Formula & Case & Theory & Remark & Result \\
\hline
amorphous indium gallium zinc oxide with an atomic ratio of In:Ga:Zn = 2:1:3 & O atom (bonded to 3 In and 1 Zn; 4.00 Å from the defect) at interstitial H (charge +1; as a hydroxyl; nearest metals In at 2.5 Å, In at 2.6 Å, Ga at 2.6 Å, Zn at 2.7 Å and In at 2.7 Å) & DFT (r2SCAN) & not checked against measurements; a learned potential made the glass; without the cell's charged background, about 0.2 eV higher per unit of positive charge; with the core hole its sign may differ & initial-state O 1s binding-energy shift (relative to its element's mean in the defect-free film) 0.33 eV; initial-state O 1s binding-energy shift (relative to the same atom without the defect) 0.19 eV \\
amorphous In-Ga-Zn oxide (In:Ga:Zn = 1:4:1) & O atom (bonded to 3 Ga; 2.85 Å from the defect) at an O vacancy (charge +2; the missing O was bonded to 3 Ga; nearest metals Ga at 2.4 Å, Ga at 2.8 Å, Ga at 2.9 Å, Ga at 3.2 Å and Ga at 3.3 Å) & DFT (r2SCAN) & not checked against measurements; a learned potential made the glass; includes a lasting rearrangement of the glass; without the cell's charged background, about 0.2 eV higher per unit of positive charge; with the core hole its sign may differ & initial-state O 1s binding-energy shift (relative to its element's mean in the defect-free film) 0.10 eV; initial-state O 1s binding-energy shift (relative to the same atom without the defect) 0.01 eV \\
amorphous Ga-Zn mixed oxide with a molar Ga-to-Zn ratio of 1:2 & O atom (bonded to 3 Zn; 2.78 Å from the defect) at interstitial H (charge +1; as a hydroxyl; nearest metals Zn at 2.4 Å, Zn at 2.4 Å, Zn at 2.4 Å, Ga at 2.6 Å and Zn at 2.8 Å) & DFT (r2SCAN) & not checked against measurements; a learned potential made the glass; includes a lasting rearrangement of the glass; without the cell's charged background, about 0.2 eV higher per unit of positive charge; with the core hole its sign may differ & initial-state O 1s binding-energy shift (relative to its element's mean in the defect-free film) -0.87 eV; initial-state O 1s binding-energy shift (relative to the same atom without the defect) 0.08 eV \\
amorphous In-Ga mixed oxide with a molar In-to-Ga ratio of 2:1 & O atom (neighbours In at 2.17 Å (which has 5 O), In at 2.18 Å (6 O), In at 2.18 Å (5 O), In at 2.29 Å (6 O)), pristine, quenched model 7 & DFT (r2SCAN) & not checked against measurements; a learned potential made the glass & initial-state O 1s binding-energy shift (relative to its element's mean in the defect-free film) 0.38 eV \\
amorphous Ga-Zn mixed oxide with a molar Ga-to-Zn ratio of 1:5 & O atom (bonded to 1 Ga and 3 Zn; 2.63 Å from the defect) at an O vacancy holding one H (charge -1; as H on metal; the missing O was bonded to 5 Zn; nearest metals Zn at 2.0 Å, Zn at 2.0 Å, Zn at 2.2 Å, Zn at 2.4 Å and Zn at 2.5 Å) & DFT (r2SCAN) & not checked against measurements; a learned potential made the glass; it may ionize in a larger cell; metals trap two of the electrons, and in HSE06 such forms are almost never as stable as charge +1; without the cell's charged background, about 0.2 eV higher per unit of positive charge; with the core hole its sign may differ & initial-state O 1s binding-energy shift (relative to its element's mean in the defect-free film) 0.22 eV; initial-state O 1s binding-energy shift (relative to the same atom without the defect) 0.05 eV \\
amorphous In-Ga mixed oxide with a molar In-to-Ga ratio of 1:1 & O atom (bonded to 1 In and 2 Ga; 2.43 Å from the defect) at interstitial H (charge -1; as a hydroxyl; nearest metals Ga at 2.4 Å, In at 2.7 Å, In at 2.8 Å, Ga at 3.0 Å and Ga at 3.1 Å) & DFT (r2SCAN) & not checked against measurements; a learned potential made the glass; it may ionize in a larger cell; metals trap two of the electrons, and in HSE06 such forms are almost never as stable as charge +1; without the cell's charged background, about 0.2 eV higher per unit of positive charge; with the core hole its sign may differ & initial-state O 1s binding-energy shift (relative to its element's mean in the defect-free film) -0.01 eV; initial-state O 1s binding-energy shift (relative to the same atom without the defect) 0.12 eV \\
amorphous indium gallium zinc oxide with an atomic ratio of In:Ga:Zn = 2:3:1 & O atom (bonded to 1 In and 2 Ga; 3.32 Å from the defect) at an O vacancy holding two H (charge 0; as two H on metals; the missing O was bonded to 1 In and 2 Ga; nearest metals Ga at 1.8 Å, In at 2.2 Å, Ga at 2.4 Å, Ga at 3.4 Å and Ga at 3.8 Å) & DFT (r2SCAN) & not checked against measurements; a learned potential made the glass; with the core hole its sign may differ & initial-state O 1s binding-energy shift (relative to its element's mean in the defect-free film) 0.41 eV; initial-state O 1s binding-energy shift (relative to the same atom without the defect) -0.11 eV \\
amorphous indium gallium zinc oxide with an atomic ratio of In:Ga:Zn = 3:2:1 & O atom (bonded to 2 In and 1 Ga; 3.41 Å from the defect) at an O vacancy holding one H (charge -1; as H on metal; the missing O was bonded to 1 In, 2 Ga and 1 Zn; nearest metals Ga at 1.8 Å, Ga at 2.2 Å, In at 2.5 Å, Ga at 3.0 Å and Zn at 3.2 Å) & DFT (r2SCAN) & not checked against measurements; a learned potential made the glass; it may ionize in a larger cell; metals trap two of the electrons, and in HSE06 such forms are almost never as stable as charge +1; includes a lasting rearrangement of the glass; without the cell's charged background, about 0.2 eV higher per unit of positive charge; with the core hole its sign may differ & initial-state O 1s binding-energy shift (relative to its element's mean in the defect-free film) 0.08 eV; initial-state O 1s binding-energy shift (relative to the same atom without the defect) 0.20 eV \\
amorphous Ga-Zn mixed oxide with a molar Ga-to-Zn ratio of 1:1 & O atom (neighbours Ga at 1.80 Å (which has 4 O), Ga at 1.84 Å (4 O), Zn at 2.30 Å (3 O); 3.47 Å from the defect) at an O vacancy holding one H (charge -1; as H on metal; the missing O was bonded to 1 Ga and 3 Zn; nearest metals Zn at 1.7 Å, Ga at 1.7 Å, Zn at 1.8 Å, Zn at 2.1 Å and Zn at 3.7 Å) & DFT (r2SCAN) & not checked against measurements; a learned potential made the glass; it may ionize in a larger cell; metals trap two of the electrons; without the cell's charged background, about 0.2 eV higher per unit of positive charge; with the core hole its sign may differ & initial-state O 1s binding-energy shift (relative to its element's mean in the defect-free film) -0.22 eV; initial-state O 1s binding-energy shift (relative to the same atom without the defect) -0.56 eV \\
amorphous indium gallium zinc oxide with an atomic ratio of In:Ga:Zn = 1:1:2 & O atom (bonded to 1 Ga and 2 Zn; 2.91 Å from the defect) at an O vacancy holding one H (charge +1; as H on metal; the missing O was bonded to 2 Ga and 1 Zn; nearest metals Ga at 1.8 Å, Zn at 2.2 Å, Ga at 2.9 Å, Zn at 3.1 Å and Zn at 3.2 Å) & DFT (r2SCAN) & not checked against measurements; a learned potential made the glass; includes a lasting rearrangement of the glass; without the cell's charged background, about 0.2 eV higher per unit of positive charge; with the core hole its sign may differ & initial-state O 1s binding-energy shift (relative to its element's mean in the defect-free film) 0.05 eV; initial-state O 1s binding-energy shift (relative to the same atom without the defect) 0.20 eV \\
amorphous Ga-Zn mixed oxide with a molar Ga-to-Zn ratio of 2:1 & O atom (neighbours Ga at 1.87 Å (which has 4 O), Ga at 1.89 Å (4 O), Ga at 2.04 Å (5 O); 3.32 Å from the defect) at an O vacancy with one H 2.5 Å away (charge -1; as H on metal; the missing O was bonded to 2 Ga and 2 Zn; the metals nearest to the vacant site are Zn at 1.6 Å, Ga at 2.1 Å, Ga at 2.2 Å, Zn at 2.4 Å and Ga at 3.6 Å) & DFT (r2SCAN) & not checked against measurements; a learned potential made the glass; metals trap two of the electrons; without the cell's charged background, about 0.2 eV higher per unit of positive charge; with the core hole its sign may differ & initial-state O 1s binding-energy shift (relative to its element's mean in the defect-free film) 0.14 eV; initial-state O 1s binding-energy shift (relative to the same atom without the defect) -0.94 eV \\
amorphous In-Zn oxide (In:Zn = 5:1) & O atom (bonded to 4 In; 3.68 Å from the defect) at an O vacancy holding one H (charge -1; as H on metal; the missing O was bonded to 3 In; nearest metals In at 1.8 Å, In at 2.1 Å, In at 2.4 Å, In at 3.4 Å and In at 3.6 Å) & DFT (r2SCAN) & not checked against measurements; a learned potential made the glass; it may ionize in a larger cell; metals trap two of the electrons, and in HSE06 such forms are almost never as stable as charge +1; without the cell's charged background, about 0.2 eV higher per unit of positive charge; with the core hole its sign may differ & initial-state O 1s binding-energy shift (relative to its element's mean in the defect-free film) 0.01 eV; initial-state O 1s binding-energy shift (relative to the same atom without the defect) -0.15 eV \\